DFT results

At the HSE06 ΔSCF level, an O atom (bonded to 2 Si at 1.62 Å with an angle of 142°; 4.8 Å from the defect's centre; 4.1 Å into the amorphous SiO2 from the interface) at an O vacancy (charge 0; 5.5 Å into the amorphous SiO2 from the interface) in a stack of SiO₂-on-GaN heterostructure with (11̄00) substrate orientation (remark: atoms' shifts narrowly missed their lab check; one small model of the interface) shows a defect-induced shift in the O 1s binding energy of the same atom of -0.03 eV.
According to r2SCAN+rVV10, the reaction Se-Se + HBr → Se-Br + H-Se of one molecule with one Se-Se bond in amorphous-phase GeSe₂ (at one 2.34 Å bond picked for a low transition state and for a low product, with the attacked Se bonded to 1 Se and 1 Ge, and the leaving Se to 1 Se and 1 Ge at an angle of 101° to the bond, at the transition state) (remark: a learned potential made the glass; other bonds change too; the highest of 2 saddles) has an imaginary normal-mode frequency with the remainder of the glass matrix immobilized of 726 1/cm, a Se–Se distance between the attacked center and the leaving atom of 2.93 Å, an internuclear distance r between the attacked selenium and the bromine of the attacking molecule of 2.46 Å, an interatomic distance between the reacting molecule's Br and the migrating H of 3.61 Å and a distance d(Se–H) between the leaving and transferred atoms of 2.04 Å.
At the rev-vdW-DF2 + harmonic transition-state theory level, Cl out-diffusion at the Ni/Si-terminated NiSi(111) surface (axes b < a < c, 1.3 Cl atoms/nm², from its most stable site 2.15 to 4.3 Å deep to that on the surface) (remark: not checked against measurements; a whole plane shifted sideways, so it may depend on the slab's size; metastable, as a structure with a displaced host atom lies over 1 eV lower; rough, as the saddle is mainly a motion of other atoms; the saddle leads to a state with a displaced host atom; almost no barrier, so only a formal rate) shows a rate constant at 200 °C expressed as log₁₀(k/s⁻¹) of 12.4, a rate constant at 300 °C expressed as log₁₀(k/s⁻¹) of 12.4 and a rate constant at 400 °C expressed as log₁₀(k/s⁻¹) of 12.4.
At the r2SCAN level, an H interstitial in amorphous In-Ga-Sn-Zn-O with atomic ratio In:Ga:Sn:Zn = 2:1:1:2 (mean over samples, Fermi level at the conduction band minimum, against ½H2) (remark: a learned potential made the glass; the activation energy is too high, to judge by measurements on In-Ga-Zn oxides) shows a ΔEf(min) + ΔEm(long-range) for charge state +1 of -0.06 eV.
At the ωB97M-V//r2SCAN+rVV10 level, the reaction Zr* + 4 F* + 2 SiI4(g) → Zr vacancy + ZrF2I2(g) + 2 SiFI3(g) at a top Zr atom (originally bonded to 6 F) on (1̄11) crystal plane of beta-phase ZrF₄, as a surface (1.80 nm² cell) (remark: r2SCAN+rVV10 missed its lab check on which materials etch) shows a ΔE_overall per atom removed of 2.30 eV.
At the PBEsol with spin–orbit coupling + Landauer transport level, the Σ73 (11 -3 4)[11-2] symmetric tilt grain boundary in bcc Ta (remark: the same calculation in r2SCAN missed its lab check; may include another fault beside the boundary; a lower structure may exist; may depend on the cell's size) shows a resistance-area product of 0.900 fΩ m², a ⟨R⟩, average electron reflection probability of 61.6 % and a conductance per area from the Landauer formula of 0.6843 ×10¹⁵ S/m².
At the r2SCAN with half a core hole level, an O atom (neighbours Ga at 1.85 Å (which has 4 O), Ga at 1.88 Å (4 O), Ga at 1.89 Å (5 O); 3.83 Å from the defect) at an O vacancy (charge +2; the missing O was bonded to 1 In and 2 Ga; nearest metals Ga at 2.1 Å, In at 2.1 Å, Ga at 2.6 Å, Ga at 3.0 Å and In at 3.5 Å) in amorphous In-Ga-Zn-O (In:Ga:Zn = 1:4:1) (1 eV broadening, energy scale calibrated to ZnO's measured peak) (remark: not checked against measurements; a learned potential made the glass) shows a peak absorption cross section at the oxygen K edge (1st peak out of 3) of 1.20 Mb, a σ_peak (O K-edge, 2nd of 3 peaks) of 1.14 Mb and an oxygen K-edge X-ray absorption cross section at peak 3 of 3 of 0.69 Mb.
At the DD-r2SCAN level, the vacancy–H complex (V_O–Hᵢ) in monoclinic HfO₂ (on the O site with 4 Hf neighbours at a mean 2.20 Å, net spin 1 μB at charge 0 and 0 μB at charge -1, in a metastable form at charge 0) (remark: one charge is never the lowest (negative U); one vibration describes it poorly; such barriers missed their lab check, and real ones can be far lower) shows a classical electron-capture energy barrier from the crossing of the configuration-coordinate curves, initial charge 0 of 0.00 eV and a Marcus electron-capture barrier, q = 0 of 0.01 eV.
According to PBEsol, the band of the Hf-C stretch of CH3 bonded to Hf (mixed with the torsion of OH bonded to Si; one mode per cell) at the reacting site after the step O-H* + Hf(MeCp)2Me(OMe) → O-Hf(MeCp)2Me* + MeOH on SiO₂(101) (α-cristobalite, 4.9 single silanols/nm²) (1.6 nm² cell) (remark: the product may have lower forms) has a d_avg of the bonds involved in the stretching mode of 2.266 Å.
According to r2SCAN on PBEsol geometries, randomly placed Ag atoms on Ti sites in TiSi2 (space group Fddd) (2.9 per 100 lattice sites, or 9% of the Ti sites) has an approximate relative contribution of titanium to the PDOS at EF of 77 %, an approximate relative contribution of silicon to the PDOS at EF of 20 % and an approximate relative contribution of silver to the PDOS at EF of 3 %.
According to DD-PBE0 + transition-state theory with r2SCAN prefactors, O-site vacancy in amorphous quaternary In–Ga–Zn–O, In:Ga:Zn = 2:1:3 (mean over sites) (remark: a learned potential made the glass; not checked against measurements) has a lg(k/s⁻¹) of lowest-barrier vacancy hopping at 100 °C in charge state +2 of 4.5 and a lg(k/s⁻¹) of lowest-barrier vacancy hopping at 250 °C in charge state +2 of 6.9.
According to LAK with a full core hole on r2SCAN geometries, an O atom (neighbours Ga at 2.00 Å (which has 5 O), In at 2.09 Å (5 O), In at 2.15 Å (5 O), In at 2.36 Å (6 O)) in amorphous In-Ga-Zn-O (In:Ga:Zn = 10:1:1) (defect-free, quenched sample 6, 1 eV broadening, energy scale calibrated to ZnO's measured peak) (remark: such values missed their lab check; a learned potential made the glass) has an O K-edge absorption onset at a cross section of 0.25 Mb of 531.43 eV, an O K-edge absorption centroid position in the 528–548 eV window of 538.49 eV, an E_peak (O K-edge XAS, peak 1 of 2) of 533.6 eV and a photon energy of O K-edge absorption peak 2 of 2 of 538.7 eV.
According to HISS, the C–vacancy complex (CAs–VGa) in zinc-blende GaAs (net spin 1 μB at charge -1 and 2 μB at charge -2, in a metastable form at charge -1) (remark: may be a broken-symmetry spin state; the pair isn't bound at some charges) has a ΔQ (-1/-2) of 4.34 amu^½ Å and a maximum atomic displacement between charge states -1 and -2 of 0.38 Å.
According to PBEsol on HSE06 geometries, K on the Ga site (KGa) in alpha-GaN (charge +1, spin 3/2, about Cs symmetry, nucleus: N with 4 Ga at 1.94 to 1.95 Å, 2.87 Å from the atom with the most spin, mean of 3 alike) (remark: a state with opposed spins is lower; the ground state is unsure) has an isotropic hyperfine parameter A_iso of ¹⁴N of 1.07 MHz, a dipolar hyperfine coupling T of ¹⁴N (A∥ = A_iso + 2T) of 0.99 MHz, a ¹⁴N nuclear quadrupole coupling constant of 0.24 MHz and a site spin magnetisation (Voronoi-cell integration) of 0.057 electrons.
At the r2SCAN+rVV10//rev-vdW-DF2 level, *NH₃ + *Cl → *NH₂ + *HCl on the mixed Al/Ru-terminated RuAl(110) surface (remark: the same calculation in rev-vdW-DF2 missed its lab check; the slab's lower magnetic state isn't used) shows an Ea relative to separately adsorbed reactants of 1.72 eV.
According to r2SCAN, an In atom (neighbours O at 2.15, 2.19, 2.20, 2.24 and 2.28 Å; H at 1.91 Å; nearest metal Zn at 3.14 Å; 1.91 Å from the defect) at an O vacancy holding two H (charge +2; as one H on metal and a hydroxyl; the missing O was bonded to 3 In; nearest metals In at 1.9 Å, In at 2.3 Å, In at 2.7 Å, Zn at 3.3 Å and Zn at 3.4 Å) in amorphous ternary oxide containing indium and zinc in a mole ratio of 1 to 1 (remark: not checked against measurements; a learned potential made the glass; includes a lasting rearrangement of the glass; without the cell's charged background, about 0.2 eV higher per unit of positive charge; with the core hole its sign may differ) has an initial-state In 1s core-level binding energy shift relative to the In average in the defect-free film of 0.31 eV and an initial-state indium 1s core-electron binding energy minus that of the same atom without the defect of 0.44 eV.